Simulation summary

r2SCAN meta-GGA predicts that an O atom (bonded to 2 In and 1 Ga; 3.38 Å from the defect) at an O vacancy holding one H (charge +1; as H on metal; the missing O was bonded to 1 In and 3 Zn; nearest metals Zn at 1.9 Å, Zn at 2.3 Å, In at 2.6 Å, Zn at 2.9 Å and Ga at 3.2 Å) in amorphous InGaZnO₄ generated with a cooling rate of 270 K/ps (remark: such values missed their lab check; a learned potential made the glass; includes a lasting rearrangement of the glass) has a ¹⁷O C_Q of 2.25 MHz and a η (EFG) of 0.73.